(101) surface of α-cristobalite SiO2 with 4.9 Q³ silanols per nm², reaction O-Zr(NEtMe)3* + H2 → O-ZrH(NEtMe)2* + HNEtMe (co-reactant's ligand exchange; following O-H* + Zr(NEtMe)4 → O-Zr(NEtMe)3* + HNEtMe; the grafted Zr is bonded to one O and one OH of the surface), 1.63 nm² cell | r2SCAN+rVV10 (remark: charges from the smooth valence density) | net charge on the reacting Zr atom from Bader analysis of the transition state: 2.41 e | net charge on the reacting N atom from Bader analysis of the transition state: -1.22 e
reaction HCOOH* → HCO* + OH* on Ru(0001) precovered with 1.3 dmbd per nm², 1.59 nm² cell, dmbd: 2,3-dimethylbutadiene | rev-vdW-DF2 (remark: not checked against measurements; an adsorbed state may be short-lived) | energy of reaction with all species adsorbed separately: -0.41 eV
(001) face of bare monoclinic HfO2, ordered monolayer of the carboxylic acid C12H22O2 (R-COOH → RCOO* + H*, R = undec-10-enyl, H* on a surface anion) | rev-vdW-DF2 (remark: not checked against measurements; the surface may rebuild to a lower form; a small difference, which magnifies errors; at one density or more, includes a rearrangement of the surface) | reaction energy per additional molecule as coverage goes from 2.53 to 3.79 nm⁻² (negative if favourable): -3.0 eV
diamond cubic Si (Fd-3m), S on Si's site next to interstitial O, net spin 0 μB at charge +2 and 1 μB at charge +1 | HISS (remark: such barriers missed their lab check, and real ones can be far lower) | classical hole capture barrier at charge +1 from the configuration coordinate diagram: 0.80 eV | activation barrier for capture of a hole at charge +1, Marcus model: 0.10 eV